## amorphous SiO2 film surface with an areal OH density of 4.1/nm², reaction [C4H9O3P]H* + Ru(EtCp)2 → [C4H9O3P]Ru(EtCp)* + EtCpH (Ru(EtCp)2 = bis(ethylcyclopentadienyl)ruthenium) at a full inhibitor layer of butylphosphonic acid (bound by BuPO3H2 + OH* → PC4H10O3* + H2O; 3.4 per nm²), lateral cell area: 1.45 nm²
r²SCAN+rVV10 results
remark: not checked against measurements; from a constrained structure, not a true saddle; one patch of a glass that a learned potential made; the slab has a lower form
apparent activation energy relative to the separated reactants: 2.08 eV
activation barrier relative to the adsorbed state: 2.96 eV